Simulation summary

compound & case & theory & remark & mean d_N-Al at the adsorbate-surface interface [Å] & mean fragment charge (Bader) for the largest adsorbed piece of a molecule [e] & Δμ$_{z}$ of the cell relative to the uninhibited surface, with z along the outward normal and positive meaning positive end outward [e Å] \\
\hline
amorphous Al$_{2}$O$_{3}$ with 7.2 OH per 100 Å² of surface & inhibitor layer of aniline (bound by aniline + OH* → C6H6N* + H2O), 1.11 nm² supercell, coverage of 0.9 molecules/nm² & r2SCAN+rVV10 & one patch of a glass that a learned potential made; the slab has a lower form & 1.84 & -0.84 & -0.16 \\